Calculated properties

- Ir₄Mg₃Zr [P4/mmm], neutral missing Zr atom (VZr), 32 atoms/cell: vdW-DF density of electronic states g(E) within roughly 0.4 eV on either side of the Fermi level 0.554 states/eV per atom
- B₂CoIrSc [I4̄m2]: r2SCAN+rVV10 density of electronic states g(E) within roughly 0.4 eV on either side of the Fermi level 0.436 states/eV per atom
- MgNZr₂ [R3m], (112̄0) surface, 9.8 Å slab: LDA work function φ 3.32 eV
- N₂PU₂ [P3̄m1], substitutional Sb impurity at the P site (SbP), on 1 of 6 sublattice sites: BEEF-vdW density of electronic states g(E) within roughly 0.4 eV on either side of the Fermi level 1.477 states/eV per atom, spin polarisation near the Fermi level 74.78 %, total spin moment per cell 17.86 μ_B, highest spin moment of any atom 1.520 μ_B
- PdV₅ [Cmmm]: SCAN density of electronic states g(E) within roughly 0.4 eV on either side of the Fermi level 0.978 states/eV per atom
- W6PtNi [P4/mmm], neutral Ni-on-Pt antisite, 32-atom cell, from the pure elements: HSE06 (remark: doubtful: it includes the strain energy of another functional's geometry) ΔEf 1.25 eV
- Te4BiAs3Cl4 [Cm]: rVV10 formation enthalpy -0.50 eV per atom
- Co₈Mn [I4/mmm], (001) surface, 3.5 Å slab: PET-OMat-S (machine-learned potential) surface energy σ 2.48 J/m²
- Ca₂LaRuSr [P4/mmm]: MGGAC density of electronic states g(E) within roughly 0.4 eV on either side of the Fermi level 0.858 states/eV per atom
- IrLa₃ [Pnma], (100) surface, 3.7 Å slab: r2SCAN ⟨dNN⟩ 2.736 Å, extent of the slab's atomic coordinates along the surface normal 3.912 Å, minimum interatomic distance 2.464 Å
- O₆Pb₃Sn [R3̄], substitutional Bi impurity at the Sn site (BiSn), on 1 of 4 sublattice sites: PBEsol ΔE_sub 2.23 eV
- Ag₂Ba [P6/mmm]: PBEsol elastic stiffness coefficient c13 26.08 GPa, elastic stiffness coefficient c33 38.46 GPa, elastic stiffness coefficient c44 19.13 GPa, isotropic Poisson ratio (VRH) 0.313, speed of sound (longitudinal, polycrystalline) 2.965 km s⁻¹, transverse acoustic velocity vT in polycrystalline form 1.548 km s⁻¹
- Ag2Zn2InGaS6 [P1]: HSE06 energy at which optical absorption first reaches 10 per micrometre 3.592 eV, reflectivity R(λ = 589 nm) 19.40 %, n(589 nm) 2.570, extinction coefficient k at 589 nm 0.102, n(193 nm) 2.560, extinction coefficient k at 193 nm 1.320
- GaPPt₅ [P4/mmm], neutral native Pt interstitial (Ptᵢ), 28 atoms/cell: r2SCAN density of electronic states g(E) within roughly 0.4 eV on either side of the Fermi level 0.316 states/eV per atom
- NbSbTa₂ [P4₂/mmc], neutral Ta on the Nb site (TaNb), 32 atoms/cell: r2SCAN+rVV10+SOC density of electronic states g(E) within roughly 0.4 eV on either side of the Fermi level 0.494 states/eV per atom
- RbGaSbH [P3m1], (11-20) surface, 10.9 Å film: r2SCAN surface energy σ 0.39 J/m²
- C₃Hf₈N₄ [C2/m], substitutional Sn impurity at the Hf site (SnHf) (next to 1 C and 4 N), on 1 of 16 sublattice sites: r2SCAN ΔE_sub 5.29 eV
- FePt₃ [P4/mmm]: HSE06 density of electronic states g(E) within roughly 0.4 eV on either side of the Fermi level 0.472 states/eV per atom, highest spin moment of any atom 3.898 μ_B; vs observed: FePt3 (Cu3Au type, Pm-3m): ordered moment = 3.3 μB (for Fe, atomically ordered, neutron diffraction)
- CeCo4B4-type B₄Rh₄Y, substitutional C impurity at the B site (CB), on 1 of 16 sublattice sites: N12 density of electronic states g(E) within roughly 0.4 eV on either side of the Fermi level 0.407 states/eV per atom
- Co₃Ni₂Pd [P4/mmm], (101) surface, 9.8 Å slab: HISS work function φ 4.26 eV
- BCsH₄, thin (001)-oriented layer, ~14 Å thick, indexed on the ordered crystal's axes: HISS calculated energy band gap 7.25 eV
- CrN₃Zr₂ [Immm], (001) surface, 9.3 Å slab: r2SCAN ⟨dNN⟩ 2.152 Å, extent of the slab's atomic coordinates along the surface normal 7.783 Å, minimum interatomic distance 2.043 Å
- KNa₂Se₄V [I4̄2m], (100) surface, 7.5 Å slab: HSE06 electron affinity (EA) 3.94 eV
- TaRu3Si2 [P4/mmm]: r2SCAN cell length a 2.918 Å, c-axis length 9.459 Å, calculated density 11.14 g/cm3, ⟨dNN⟩ 2.539 Å, minimum interatomic distance 2.477 Å
- Ca₄Mg [I4/m], (001) surface, 10.0 Å slab: HSE06 work function φ 2.78 eV
- Zr3FeSi3 [C2/m], Ni substituting for Si (next to 3 Fe), 1 in 18: r2SCAN (remark: doubtful) density of electronic states g(E) within roughly 0.4 eV on either side of the Fermi level 0.513 states/eV per atom, spin polarisation near the Fermi level -6.72 %, total spin moment per cell 8.099 μ_B, highest spin moment of any atom 2.383 μ_B
- InPd₈ [I4/mmm]: PBEsol bulk modulus B0 191 GPa
- BaP₂Pt₂Y [P3̄m1], neutral native P interstitial (Pᵢ), 24 atoms/cell: r2SCAN maximum host-atom displacement Δr_max 1.341 Å
- Al₂Si₂Yb [P3̄m1], (112̄0) surface, 8.3 Å slab: r2SCAN ⟨dNN⟩ 2.557 Å, extent of the slab's atomic coordinates along the surface normal 6.524 Å, minimum interatomic distance 2.444 Å
- MnNi₉Pt₂, thin (0001)-oriented layer, around 12 Å thick, {111} surface in the parent cubic setting, substitutional Pd on the outermost Ni sites: PBEsol (remark: doubtful) density of electronic states g(E) within roughly 0.2 eV on either side of the Fermi level 1.295 states/eV per atom
- Cr2AlC [R-3m], (11-20) surface, 5.6 Å film: r2SCAN density of electronic states g(E) within roughly 0.2 eV on either side of the Fermi level 0.425 states/eV per atom, spin polarisation near the Fermi level 6.15 %, highest spin moment of any atom 2.728 μ_B
- Sn3Si3N8 [C2]: BEEF-vdW calculated widest DOS gap near the Fermi level EF 1.355 eV, calculated HOMO-LUMO energy gap ΔEHL 1.355 eV